{"formula": "CaZnF5", "sg": "C2/c", "case": "substitutional cadmium on the zinc site (CdZn), substitution level 1/4", "xc": "N12", "density of states N(E) averaged over approximately EF ± 0.4 eV [states/eV per atom]": 0.957}